First-principles data

monoclinic HgSb2S4 (C2/m, #12), carriers: electrons
functional: DFT-HSE06
smallest principal electron effective mass (HSE06): 0.30 m_0
HSE06 electron effective mass along the heaviest direction: 0.83 m_0
conduction-band DOS effective mass from HSE06: 0.42 m_0
assured electron density-of-states effective mass (HSE06): 0.42 m_0
electron Fermi-surface complexity factor calculated with the HSE06 hybrid functional: 1.1
assured Fermi surface complexity factor for electrons from HSE06: 1.1

orthorhombic ZnSnO2 (Pca21, #29), carriers: electrons
functional: DFT-HSE06
smallest principal electron effective mass (HSE06): 0.57 m_0
HSE06 electron effective mass along the heaviest direction: 1.49 m_0
assured electron density-of-states effective mass (HSE06): 0.73 m_0
electron Fermi-surface complexity factor calculated with the HSE06 hybrid functional: 2.9
assured Fermi surface complexity factor for electrons from HSE06: 1.1
smallest HSE06 direct gap between the first and second conduction bands near the band edge: 0.06 eV

monoclinic Pd5P8S2 (P21/c, #14), carriers: electrons
functional: DFT-HSE06
smallest principal electron effective mass (HSE06): 0.36 m_0
HSE06 electron effective mass along the heaviest direction: 2.10 m_0
conduction-band DOS effective mass from HSE06: 1.37 m_0
assured electron density-of-states effective mass (HSE06): 1.37 m_0
electron Fermi-surface complexity factor calculated with the HSE06 hybrid functional: 4.1
assured Fermi surface complexity factor for electrons from HSE06: 4.1

orthorhombic BeGa2O4 (Pnma, #62), carriers: electrons
functional: DFT-HSE06
smallest principal electron effective mass (HSE06): 0.28 m_0
HSE06 electron effective mass along the heaviest direction: 0.36 m_0
conduction-band DOS effective mass from HSE06: 0.32 m_0
assured electron density-of-states effective mass (HSE06): 0.32 m_0
electron Fermi-surface complexity factor calculated with the HSE06 hybrid functional: 1
assured Fermi surface complexity factor for electrons from HSE06: 1